When Cl substituting for F in CaNiF6 in R-3 (1 in 24) is calculated with PBEsol, the substitution energy is 1.77 eV.
We ran r2SCAN on CeLuGa2O6 in R32 and found that its onset of strong absorption (10 per μm) is 5.147 eV, its reflectance at 589 nm is 13.16 %, its refractive index at 589 nm is 2.139, its extinction coefficient at 589 nm is 0.006, its refractive index at 193 nm is 2.645 and its extinction coefficient at 193 nm is 0.445.
When Al on the Ge site in Ni2ZrGe2 in I4/mmm (on 1 of 10 sublattice sites) is calculated with BEEF-vdW, the density of states within about 0.4 eV of the Fermi level is 0.675 states/eV per atom.
When Ti substituting for Ta in Ta2Co in I4/mcm (1 in 16) is calculated with r2SCAN+SOC, the density of states within about 0.4 eV of the Fermi level is 0.885 states/eV per atom.
We ran HSE06 on a (111) slab of Pt3In8Ga in Pm-3m (film 7.4 angstroms in thickness) and found that its work function is 4.14 eV.
When In substituting for Ag (site 4 of 5) in Ag5Al3 in R3m (1 in 20) is calculated with WC (remark: doubtful: it includes the strain energy of another functional's geometry), the substitution energy is 0.15 eV.
When Sn substituting for Zr (site 1 of 2) in Zr2Ti3NbN6 in P3m1 (1 in 8) is calculated with PBEsol, the density of states within about 0.4 eV of the Fermi level is 0.390 states/eV per atom.
Experiment gives undoped As2Te3 (amorphous) an optical gap of 0.82 eV (298 K, Tauc extrapolation, quadratic law, optical absorption). We ran r2SCAN+rVV10 on Li on the As site in rhombohedral As2Te3 (on 1 of 14 sublattice sites) and found that its theoretical widest gap near the Fermi level is 0.549 eV and its theoretical gap between filled and empty levels is 0.000 eV.